Calculated properties

Cu2ReBr6 (R-3), 2D sheet, 1-layer by rev-vdW-DF2 -> formation enthalpy -0.40 eV atom⁻¹
Bi2Sb2STe5 (Cm), neutral antimony-site vacancy (site 1 of 2), 30-atom cell, μ_i = μ_i(pure element) by DFT-LDA (remark: doubtful: it includes the strain energy of another functional's geometry) -> formation energy 2.73 eV
HfSnS2Se2 (P2/m), sheet, 2 layers by PBE+D3(BJ) -> mean NN distance 2.599 angstrom, z_max − z_min of the atomic positions 9.330 angstrom, average interlayer distance d 6.042 angstrom
HgPbS2 (P4/mmm) by GGA-PBE (remark: doubtful: it includes the strain energy of another functional's geometry) -> mixing enthalpy with respect to Fm-3m PbS and Fm-3m HgS 25.19 meV per atom
β-Si3N4 (P63/m), C substituting for N (site 2 of 2), 1 in 16 by GGA-PBE (remark: doubtful: it includes the strain energy of another functional's geometry) -> substitution energy 3.39 eV
ordered Cs0.5K0.5 (1 1 0) (P4/mmm), d_slab = 12.2 Å by MS2 -> surface energy per unit area 0.09 J m-2
iron antimonate (FeSbO4) (I41md), (1 1 0) face, d_slab = 9.4 Å by GGA-PBE -> surface energy per unit area 0.73 J m-2
NaCl-type lithium bromide (0 0 1), d_slab = 13.8 Å by GGA-PBE -> calculated minimum direct band gap 4.890 eV [observed: bulk LiBr (NaCl structure, Fm-3m): band gap 7.6 eV]